DFT results

MgFe(CO3)2 (space group P-1), at 300 K | r2SCAN+U | median free path of the heat carriers 16 nm | median group velocity of heat-carrying phonons 3.5 km s⁻¹ | median τ of heat-carrying phonons 4.5 ps
HgGa4As4Se (space group R3m), for T = 300 K | r2SCAN+rVV10 | median free path of the heat carriers 18 nm | median group velocity of heat-carrying phonons 1.8 km s⁻¹ | median τ of heat-carrying phonons 9.6 ps
half-Heusler YPdSb (space group F-43m), for T = 300 K | DFT-r2SCAN | median free path of the heat carriers 28 nm | median group velocity of heat-carrying phonons 2.2 km s⁻¹ | median τ of heat-carrying phonons 11 ps
SrCuScS3 (space group Cmcm), at 300 K | DFT-r2SCAN | median free path of the heat carriers 15 nm | median group velocity of heat-carrying phonons 2.8 km s⁻¹ | median τ of heat-carrying phonons 6.0 ps
LiDyO2 (space group Pnma), for T = 300 K | DFT-r2SCAN | median free path of the heat carriers 42 nm | median group velocity of heat-carrying phonons 2.9 km s⁻¹ | median τ of heat-carrying phonons 14 ps
Ca3GeN3 (space group R-3), at 600 K | DFT-r2SCAN | median free path of the heat carriers 21 nm | median group velocity of heat-carrying phonons 3.7 km s⁻¹ | median τ of heat-carrying phonons 5.0 ps
MgCr4Se8 (space group F-43m), at 300 K | DFT-r2SCAN | median free path of the heat carriers 61 nm | median group velocity of heat-carrying phonons 1.8 km s⁻¹ | median τ of heat-carrying phonons 27 ps
ZnMn2O4 (space group I41/amd), for T = 600 K | r2SCAN+U | median free path of the heat carriers 46 nm | median group velocity of heat-carrying phonons 3.3 km s⁻¹ | median τ of heat-carrying phonons 10 ps
AgMgRhF6 (space group P-31c), for T = 300 K | DFT-r2SCAN | median free path of the heat carriers 8.8 nm | median group velocity of heat-carrying phonons 1.7 km s⁻¹ | median τ of heat-carrying phonons 5.2 ps
LaGaOS2 (space group Pca21), for T = 600 K | DFT-r2SCAN | median free path of the heat carriers 19 nm | median group velocity of heat-carrying phonons 2.4 km s⁻¹ | median τ of heat-carrying phonons 7.5 ps
MnCrO4 (space group Cmcm), for T = 600 K | r2SCAN+U | median free path of the heat carriers 10 nm | median group velocity of heat-carrying phonons 3.0 km s⁻¹ | median τ of heat-carrying phonons 3.3 ps
pyrochlore Sm2Sn2O7, for T = 600 K | DFT-r2SCAN | median free path of the heat carriers 40 nm | median group velocity of heat-carrying phonons 3.4 km s⁻¹ | median τ of heat-carrying phonons 9.1 ps
SrZrSi2O7 (space group P21/c), at 300 K | DFT-r2SCAN | median free path of the heat carriers 44 nm | median group velocity of heat-carrying phonons 3.2 km s⁻¹ | median τ of heat-carrying phonons 11 ps
NiGa2Te4 (space group P1), for T = 300 K | r2SCAN+rVV10 | median free path of the heat carriers 40 nm | median group velocity of heat-carrying phonons 1.7 km s⁻¹ | median τ of heat-carrying phonons 22 ps
MgFeRhO4 (space group P4122), at 600 K | r2SCAN+U | median free path of the heat carriers 73 nm | median group velocity of heat-carrying phonons 3.7 km s⁻¹ | median τ of heat-carrying phonons 18 ps
ferrobustamite (Ca5FeSi6O18), for T = 300 K | r2SCAN+U | median free path of the heat carriers 29 nm | median group velocity of heat-carrying phonons 3.9 km s⁻¹ | median τ of heat-carrying phonons 7.0 ps